With RPBE//rev-vdW-DF2, we obtain for the reaction CHCCC* → CHC* + C2* on Mo(110) (remark: not checked against measurements) a reaction energy for separately adsorbed reactants and products of -0.98 eV.
With RPBE//rev-vdW-DF2, we obtain for the reaction BHN(C(CH3)(NCH3))(CH3)* → BN(C(CH3)(NCH3))(CH3)* + H* on Ru(10-15) (remark: not checked against measurements; a bond is so stretched that an adsorbate may be little more than its pieces) a reaction energy for separately adsorbed reactants and products of -0.54 eV.
Calculations on the reaction N-H* + HfCl4 → N-HfCl3* + HCl at a full inhibitor layer of butyltrihydroxysilane (bound by Si(nBu)(OH)3 + NH2* → SiC4H11O3* + NH3; 3.4 per nm²) on a-Si3N4 slab terminated by NH2 (4.3 nm⁻²) and NH (4.3 nm⁻²) (1.16 nm² supercell) with optB88-vdW//r2SCAN+rVV10 (remark: not checked against measurements; its edge-sharing tetrahedra may be unusually reactive; one patch of a glass that a learned potential made; the separated products may be too high; the slab has a lower form) yield a ΔE_rxn (separated reactants → separated products) of 1.06 eV.
With optB88-vdW//r2SCAN+rVV10, we obtain for the reaction Ru(EtCp)2 → C14H17Ru* + H* (by C-H scission; Ru(EtCp)2 = bis(ethylcyclopentadienyl)ruthenium) at a full inhibitor layer of acetylacetone (enol) (bound by Hacac → C5H7O2* + ½ H2; 2.7 per nm²) on clean Cu(111) (1.48 nm² supercell) (remark: not checked against measurements; the inhibitors move aside, over an unknown barrier) an energy of the adsorbed products relative to the separated reactants of 0.62 eV.
With r2SCAN+rVV10//rev-vdW-DF2, we obtain for cleavage of chlorine from surface-bound SiCl3OCH(CH3)2, with SiCl2OCH(CH3)2 and Cl both staying adsorbed, on C54-TiSi2(111) terminated by silicon (remark: not checked against measurements) a reaction energy for separately adsorbed reactants and products of -0.66 eV.
Calculations on the reaction HfCp2Me2 → Hf(C5H5)2Me* + Me* (HfCp2Me2 = bis(cyclopentadienyl)dimethylhafnium) at a full inhibitor layer of 3-hexyne (bound by hexyne → C6H9* + ½ H2; 3.4 per nm²) on clean W(110) (1.48 nm² supercell) with optB88-vdW//r2SCAN+rVV10 (remark: not checked against measurements; a product has no bond to the surface, and might desorb) yield an energy of the adsorbed products relative to the separated reactants of 0.99 eV.
Calculations on dissociation of adsorbed Rh(CH2CHCH2)3 into adsorbed Rh(CH2CHCH2)2(CH2CCH2) and an adsorbed H atom on Si-terminated MnP-type RhSi(011) (axes b < a < c) with r2SCAN+rVV10//rev-vdW-DF2 (remark: this method puts whole depositions too far uphill) yield a reaction energy for separately adsorbed reactants and products of -1.39 eV.
Calculations on the reaction [C6H6N]* + Ru(tmm)(CO)3 → [C6H6N]Ru(tmm)(CO)2* + CO (Ru(tmm)(CO)3 = tricarbonyl(trimethylenemethane)ruthenium) at a full inhibitor layer of aniline (bound by aniline + OH* → C6H6N* + H2O; 2.3 per nm²) on hydroxylated monoclinic ZrO2(-111), with 4.5 bridging OH per nm² (1.33 nm² cell) with optB88-vdW//r2SCAN+rVV10 (remark: not checked against measurements; the separated products may be too high) yield a ΔE_rxn (separated reactants → separated products) of 0.73 eV.
With optB88-vdW//rev-vdW-DF2, we obtain for the H-transfer step from adsorbed CHCOH to the Ir(211) surface, CHCOH* → CCOH* + H* (remark: not checked against measurements) a reaction energy for separately adsorbed reactants and products of -0.13 eV.
Calculations on the surface dissociation step CH3N(CH2)CH3* + * → CH3N(CH)CH3* + H* on Al/Rh-terminated RhAl(110) with optB88-vdW//rev-vdW-DF2 (remark: not checked against measurements) yield a reaction energy for separately adsorbed reactants and products of 0.24 eV.
Calculations on CH3C(O)NCH* + O* → CH3C(O)NC* + OH* on Rh(111) with RPBE//rev-vdW-DF2 (remark: not checked against measurements) yield a reaction energy for separately adsorbed reactants and products of -0.22 eV.
With RPBE//rev-vdW-DF2, we obtain for the reaction SiClOC(CH3)(CHC(CH3)(O))* → SiOC(CH3)(CHC(CH3)(O))* + Cl* on Si-terminated IrSi(011) (axes b < a < c) (remark: not checked against measurements) a reaction energy for separately adsorbed reactants and products of 0.23 eV.
Calculations on the etch step (*O)SiF3 + *Si-F → *O-*Si + SiF4(g) (SiF4 leaving, with a neighbour's F; once the site has reacted with 2 HF) on (101) surface of α-cristobalite SiO2 with 4.9 F/nm² (1.63 nm² surface cell) with ωB97M-V//r2SCAN+rVV10 with a CCSD(T) cluster correction (remark: r2SCAN+rVV10 missed its lab check on desorption) yield an overall reaction energy to the desorbed products of 2.99 eV and a reaction energy of the product desorption step of 0.29 eV.
With RPBE//rev-vdW-DF2, we obtain for Al(CH3CH(CH2)CH3)3F → Al(CH3CH(CH2)CH3)3 + F (all species adsorbed, Al3Ta(110), Al termination) (remark: this method puts whole depositions too far uphill) a reaction energy for separately adsorbed reactants and products of 0.67 eV.
With optB88-vdW//rev-vdW-DF2, we obtain for CH3CHCO* + O* → CH2CHCO* + OH* on Co(0001) (remark: not checked against measurements) a reaction energy for separately adsorbed reactants and products of 0.06 eV.
Calculations on decomposition of adsorbed Ti(C6H6)(NH3) to adsorbed Ti(C6H6) and adsorbed NH3 on N/Ti-terminated TiN(100) with rev-vdW-DF2 (remark: this method puts whole depositions too far uphill) yield a reaction energy for separately adsorbed reactants and products of 0.11 eV.